Computed values

InGaZnO4 (amorphous), Ga atom (bonded to 4 O; 3.71 Å from the defect) at an O vacancy (charge +2; the missing O was bonded to 1 In, 1 Ga and 1 Zn; nearest metals Ga at 2.1 Å, Zn at 2.1 Å, In at 2.5 Å, Ga at 3.0 Å and Zn at 3.4 Å) | r²SCAN (remark: such values missed their lab check; a learned potential made the glass) | ⁷¹Ga quadrupole coupling constant (C_Q) 17.4 MHz | EFG asymmetry parameter η 0.54